DFT results

- Co4Ni3PtB4 (Amm2): PBEsol magnetic moment per atom 0.2 Bohr magnetons per atom
- NiAs-type CrSb (P63/mmc), (10-10) surface, 10.4 Å film: r2SCAN (remark: doubtful: a reported test of magnetic order or of stability may not show what is said of it) magnetic moment per atom 1.5 Bohr magnetons per atom